First-principles data

We ran DFT-HSE06 on a nearest-neighbor Ta_Zr–O_i pair in monoclinic zirconium dioxide (charge 0, spin 1/2, about C1 symmetry, nucleus: Zr with 8 O at 2.08 to 2.36 Å, 2.11 Å from the atom with the most spin) (remark: this charge is never the stable one) and found that its quadrupolar coupling constant of ⁹¹Zr is 26.3 MHz, its nuclear quadrupole coupling asymmetry η is 0.15, its spin-up minus spin-down electron count in the atom's Voronoi cell is -0.018 electrons, its integrated s spin density inside the atomic PAW sphere is -0.003 electrons, its Np↑ − Np↓ in the atom's PAW sphere is -0.001 electrons and its integrated d spin density inside the atomic PAW sphere is -0.014 electrons.